diamond-cubic Ge (space group Fd-3m), vacancy of Ge next to interstitial F, at the measured lattice, charge 0, spin 1/2, about Cs symmetry, nucleus: Ge with 4 Ge at 2.44 to 2.46 Å, 4.03 Å from the atom with the most spin, mean of 2 alike by HSE06 hybrid DFT (remark: sensitive to the k-mesh; the isotropic part lacks core polarization) → ⁷³Ge Fermi contact hyperfine interaction -17.3 MHz, ⁷³Ge anisotropic hf coupling A$_{aniso}$ (A∥ = A$_{iso}$ + 2A_aniso) -1.75 MHz